Computed values

- tetragonal NbOCl3 (space group P-42_1m, tetragonal): r2SCAN+rVV10 shifted to the HSE06 gap direct absorption onset at α = 1 μm⁻¹ 4.14 eV, calculated absorption onset relative to the band gap 0.07 eV, direct absorption onset at α = 10 μm⁻¹ 4.19 eV, linear absorption coefficient (direct transitions, 589 nm) 0.00 per μm, ideal solar cell efficiency η (thickness L = 0.5 μm, direct absorption) 0.0 %